Calculated properties

Crystal; Symmetry; Method; Formation energy [eV per atom]
WGeSi; P-62m; vdW-DF3-opt1; 0.3